DFT results

compound; case; functional; remark; result
hydroxylated monoclinic HfO2(-111) surface (2.3 terminal OH/nm², 2.3 bridging OH/nm²); "surface O atom (bonded to H and Hf, and to Hf of the adsorbate; donating an H bond to Br; 0.1 Å above the adsorbate-free surface's top heavy atom) beside reacted HfBr4 (split into Br3Hf (on Hf and O) and Br (on Hf)), adsorbate coverage of 0.76 per nm²"; r2SCAN+rVV10; other products may be lower; "bond length O-H 1.00 Å; bond length O-Hf 2.14 Å; bond length O-Hf (to the adsorbate) 1.98 Å; hydrogen-bond length from H to its acceptor (donated to Br) 2.11 Å"
SiO2(101) (α-cristobalite, single SiOH: 4.9 nm⁻²); "surface O atom (bonded to H and Si, and to Al of the adsorbate; donating an H bond to O; 0.1 Å below the adsorbate-free surface's top heavy atom) beside the adsorbed product of the step O-AlMe2* + H → O-AlMe* + CH4 (earlier: AlMe3 monomer binds at O-H and loses Me as CH4), adsorbate coverage of 0.61 per nm²"; r2SCAN+rVV10; the product may have lower forms; "bond length O-H 0.98 Å; bond length O-Si 1.68 Å; bond length O-Al (to the adsorbate) 2.03 Å; hydrogen-bond length from H to its acceptor (donated to O) 2.23 Å"
α-Al2O3 (0001) (hydroxylated, bridging OH: 15.3 nm⁻²); "surface O atom (bonded to H and 2 Al, and to Hf of the adsorbate; donating 2 H bonds to O; level with the adsorbate-free surface's top heavy atom) beside the adsorbed product of the step O-H* + O-Hf(OH)3* → (O)2Hf(OH)2* + H2O (earlier: HfCl4 binds at O-H and loses Cl as HCl, then H2O replaces the grafted group's Cl with OH, releasing HCl (three times)), adsorbate coverage of 0.73 per nm²"; r2SCAN+rVV10; the product may have lower forms; "bond length O-H 0.98 Å; shortest bond length O-Al 1.84 Å; longest bond length O-Al 2.00 Å; bond length O-Hf (to the adsorbate) 2.33 Å; shortest hydrogen-bond length from H to its acceptor (donated to O) 2.07 Å"
amorphous InGaZnO4 surface with OH at an areal density of 6.9 nm⁻²; "surface O atom (bonded to H and In, and to Ga of the adsorbate; 0.1 Å above the adsorbate-free surface's top heavy atom) beside reacted GaMe3 (split into C2H6Ga (on O) and CH3 (on Ga)), adsorbate coverage of 0.86 per nm²"; r2SCAN+rVV10; "one small patch, and a learned potential made the glass; the surface is metastable, as it has a lower form; other products may be lower"; "bond length O-H 0.96 Å; bond length O-In 2.14 Å; bond length O-Ga (to the adsorbate) 2.03 Å"